- Cd7HgS7Se (R3m), -1% uniaxial strain along [0001]: r2SCAN mean atomic volume 25.9 A^3/atom
- Sc2CoCrO6 (R-3): HSE06 calculated energy gap 3.64 eV
- C5H10N10O2 (P-1), under 2 GPa: DD-RSH-CAM calculated energy gap 6.85 eV
- TaNb2MoW12 (Fmmm), under 8 GPa: HSE06 mean atomic volume 15.7 A^3/atom
- HfTiSSe3 (Pm): HSE06 calculated min. direct gap 0.756 eV
- SrMnP2 (I4/mmm), under 1.5 GPa: PBEsol+DMFT maximum long-time d-shell magnetic moment in the paramagnetic phase 1.732 μ_B, maximum instantaneous local moment of a d shell 2.512 μ_B
- Ag2CoGeSe4 (Pmn21), FM configuration: r2SCAN mean atomic volume 24.4 A^3/atom
- IrPt4Ag3 (P3m1): PBEsol mass density 17.45 g cm⁻³, ⟨d_NN⟩ 2.748 Å, unit-cell edge length a 2.756 Å, cell parameter along the c axis 18.75 Å, average of the 12 shortest interatomic distances from the Pt site 2.784 Å
- RbKH2S2O6 (P1), under uniaxial strain of +3% in the [001] direction: HSE06 calculated min. direct gap 6.503 eV, strain energy E_s 0.476 meV/atom, uniaxial stress (tension positive) 0.527 GPa
- In4Ga2N3As3 (P3m1): PET-OMat-S (machine-learned potential) mean atomic volume 20.6 A^3/atom
- Mo2Au (I4/mmm), under 5 GPa: r2SCAN mean atomic volume 15.8 A^3/atom
- FeNi3Ag (Cmcm): PBEsol mean atomic volume 11.8 A^3/atom